DFT results

| crystal | space group | system | method | mean atomic volume [Å3/atom] |
|---|---|---|---|---|
| Ge1 O8 Ti3 | P312 | uniaxially strained by -1.5% along [0001] | GFN1-xTB (tight binding) | 20.6 |
| S2 Se2 Sn1 V1 | P3m1 | - | rev-vdW-DF2 | 21.8 |
| Zn2GeHfO6 | R3 | +1.6% biaxial strain in the (0001) plane | GGA-PBEsol | 10.8 |
| ordered Mg0.5Hg0.5Se | P6_3mc | - | PET-MAD-S 1.6 (machine-learned potential) | 28.0 |